Task: estimate the r²SCAN+rVV10 result for the band of the twist of CH2 bonded to two C (mixed with the wag of CH2 bonded to two C; the higher in wavenumber of 2 such; one mode per cell) at the reacting site after the step Ru(chd)(CO)3 → Ru(chd)(CO)2* + CO (chd = 1,3-cyclohexadiene) on α-cristobalite SiO2(101) surface with 4.9 single silanol groups per nm² (1.6 nm² per periodic cell) (remark: such values missed their lab check in r2SCAN+rVV10; the product may have lower forms).
Answer: harmonic frequency 1257 cm-1